| crystal | symmetry | method | volume [Å³/atom] |
|---|---|---|---|
| CuPtRhTi | Pmmm, no. 47 | DFT (r2SCAN) | 13.8 |
| Os$_{2}$NbLu | P4/mmm, no. 123 | DFT (r2SCAN) | 17.2 |
| BeNa$_{2}$Ge$_{2}$O$_{6}$ | Fdd2, no. 43 | DFT (r2SCAN) | 12.5 |
| CrLi$_{5}$F$_{8}$ | Cmmm, no. 65 | r²SCAN+U | 9.8 |
| Pt$_{4}$ScCa$_{2}$Ge$_{3}$ | P$\bar{4}$m2, no. 115 | DFT (r2SCAN) | 19.1 |
| Rb2BaUSe4 | P2/m | r²SCAN+rVV10 | 34.4 |
| CaCuPuSe3 | Cmcm | DFT (r2SCAN) | 24.2 |
| Na4US5 | I4/m | DFT (r2SCAN) | 22.2 |